Formula	Case	Method	Remark	Vacuum level step across the film (positive-polarization side minus negative-polarization side) [eV]
free-standing HfO2 slab (parent phase: polar orthorhombic Pca21, orientation: (101), cation layers: 8)	polar axis c, at +3% biaxial strain, bare	PBEsol on r²SCAN+rVV10 geometries	not checked against measurements; it may have no barrier to the lower form; only metastable	-1.31